DFT results

[GGA-PBEsol] TiHf2C3 [P-3m1]: elastic constant C33 = 477.1 GPa, elastic constant C44 = 195.7 GPa, intraband plasma frequency ωp (isotropic average) = 3.578 eV, bare in-plane plasma frequency ωp,ab = 3.530 eV, ħω_p,c = 3.673 eV, product of resistivity and electron mean free path, averaged over directions = 25.14 10⁻¹⁶ Ω m²
[GGA-PBEsol] TiMg3B8 [P6/mmm]: elastic constant C33 = 300.0 GPa, elastic constant C44 = 109.0 GPa, highest Γ-point phonon frequency of the simulation cell = 826.5 cm^-1, excess enthalpy over a mechanical mixture of P6/mmm MgB2 and P6/mmm TiB2 = 58.65 meV/atom, Hill-averaged Poisson ratio = 0.167, polycrystalline longitudinal elastic wave velocity vl = 10.95 km s⁻¹
[GGA-PBEsol] Sc2GaN3 [P-3m1]: elastic constant C33 = 431.3 GPa, elastic constant C44 = 97.88 GPa, Hill-averaged Poisson ratio = 0.270, polycrystalline longitudinal elastic wave velocity vl = 8.416 km s⁻¹, shear sound speed (polycrystalline) = 4.728 km s⁻¹, Debye temperature derived from elastic moduli = 714.1 K
[rev-vdW-DF2] 3R-tungsten(IV) selenide [R3m]: elastic constant C33 = 43.83 GPa, elastic constant C44 = 14.93 GPa, Hill-averaged Poisson ratio = 0.214
[GGA-PBEsol] beta-cristobalite silicon(IV) oxide [I-42d]: elastic constant C33 = 83.76 GPa, elastic constant C44 = 21.28 GPa, Hill-averaged Poisson ratio = 0.056, polycrystalline longitudinal elastic wave velocity vl = 5.319 km s⁻¹, shear sound speed (polycrystalline) = 3.647 km s⁻¹, Debye temperature derived from elastic moduli = 478.1 K [observed: SiO2 (amorphous, fused quartz): transverse speed of sound 3764 m/s; SiO2 (amorphous, vitreous): Poisson's ratio 0.17 (298 K); SiO2 (hexagonal): Debye temperature 602 K (from elastic constants); SiO2 (quartz, P3121): longitudinal speed of sound 6.04 km/s]
[GGA-PBEsol] CuPt-ordered InAlP2 [R3m]: elastic constant C33 = 144.7 GPa, elastic constant C44 = 33.36 GPa, Hill-averaged Poisson ratio = 0.285, estimated Vickers hardness (empirical correlation) = 5.740 GPa, polycrystalline longitudinal elastic wave velocity vl = 5.837 km s⁻¹, shear sound speed (polycrystalline) = 3.199 km s⁻¹
[GGA-PBEsol] Cu2CaSi2 [I4/mmm]: elastic constant C33 = 186.9 GPa, elastic constant C44 = 62.94 GPa, Hill-averaged Poisson ratio = 0.261, polycrystalline longitudinal elastic wave velocity vl = 6.190 km s⁻¹, shear sound speed (polycrystalline) = 3.520 km s⁻¹, Debye temperature derived from elastic moduli = 464.3 K
[GGA-PBEsol] GaAlHgS4 [I-4]: elastic constant C33 = 58.95 GPa, elastic constant C44 = 33.26 GPa, highest Γ-point phonon frequency of the simulation cell = 439.9 cm^-1, excess enthalpy over a mechanical mixture of I-4 HgGa2S4 and I-4 HgAl2S4 = 0.445 meV/atom, Hill-averaged Poisson ratio = 0.266, polycrystalline longitudinal elastic wave velocity vl = 3.977 km s⁻¹
[GGA-PBEsol] GaBP2 [P3m1]: elastic constant C33 = 310.4 GPa, elastic constant C44 = 66.40 GPa, Hill-averaged Poisson ratio = 0.205, estimated Vickers hardness (empirical correlation) = 12.35 GPa, polycrystalline longitudinal elastic wave velocity vl = 7.617 km s⁻¹, shear sound speed (polycrystalline) = 4.638 km s⁻¹
[GGA-PBEsol] GaInN2 [P3m1]: elastic constant C33 = 309.5 GPa, elastic constant C44 = 59.86 GPa, Hill-averaged Poisson ratio = 0.301, estimated Vickers hardness (empirical correlation) = 10.77 GPa, polycrystalline longitudinal elastic wave velocity vl = 6.161 km s⁻¹, shear sound speed (polycrystalline) = 3.285 km s⁻¹
[GGA-PBE] CdCSe3 [R-3c]: elastic constant C33 = 39.81 GPa, elastic constant C44 = 8.15 GPa, Hill-averaged Poisson ratio = 0.366, polycrystalline longitudinal elastic wave velocity vl = 3.278 km s⁻¹, shear sound speed (polycrystalline) = 1.508 km s⁻¹, Debye temperature derived from elastic moduli = 173.9 K
[r2SCAN meta-GGA] GaRu2Ta3 [P4/mmm]: elastic constant C33 = 279.9 GPa, elastic constant C44 = 67.64 GPa, intraband plasma frequency ωp (isotropic average) = 4.168 eV, bare in-plane plasma frequency ωp,ab = 4.758 eV, ħω_p,c = 2.612 eV, product of resistivity and electron mean free path, averaged over directions = 13.61 10⁻¹⁶ Ω m²
[GGA-PBEsol] GaAl3N4 [P-4m2]: elastic constant C33 = 278.8 GPa, elastic constant C44 = 171.4 GPa, Hill-averaged Poisson ratio = 0.257, estimated Vickers hardness (empirical correlation) = 17.43 GPa, polycrystalline longitudinal elastic wave velocity vl = 9.374 km s⁻¹, shear sound speed (polycrystalline) = 5.365 km s⁻¹
[r2SCAN meta-GGA] Ti3HfC4 [P4/mmm]: elastic constant C33 = 527.2 GPa, elastic constant C44 = 184.1 GPa, Hill-averaged Poisson ratio = 0.199, polycrystalline longitudinal elastic wave velocity vl = 8.429 km s⁻¹, shear sound speed (polycrystalline) = 5.167 km s⁻¹, Debye temperature derived from elastic moduli = 768.3 K
[GGA-PBEsol] GaCuTi2 [P4/mmm]: elastic constant C33 = 188.5 GPa, elastic constant C44 = 106.3 GPa, intraband plasma frequency ωp (isotropic average) = 4.142 eV, bare in-plane plasma frequency ωp,ab = 4.478 eV, ħω_p,c = 3.373 eV, product of resistivity and electron mean free path, averaged over directions = 10.59 10⁻¹⁶ Ω m²
[GGA-PBEsol] Zn2CaAs2 [P-3m1]: elastic constant C33 = 111.0 GPa, elastic constant C44 = 25.16 GPa, Hill-averaged Poisson ratio = 0.263, polycrystalline longitudinal elastic wave velocity vl = 4.638 km s⁻¹, shear sound speed (polycrystalline) = 2.630 km s⁻¹, Debye temperature derived from elastic moduli = 318.7 K